Calculated properties

Formula & System & Functional & Remark & ΔEB(Hf 4f7/2) relative to the substrate line [eV] \\
\hline
amorphous HfO2 bearing 6.7 OH groups per square nanometer & surface Hf atom (bonded to 6 O, and to Cl of the adsorbate; 3.2 Å below the adsorbate-free surface's top heavy atom) beside reacted SiMeCl3 (split into CH3Cl2Si (on O) and Cl (on Hf)), coverage 0.84 × 10¹⁴ cm⁻² & HSE06 ΔSCF on r²SCAN+rVV10 geometries & its lab check passed, but had no case like this; one small patch, and a learned potential made the glass; other products may be lower; less sure for a transition metal in a compound & 0.30 \\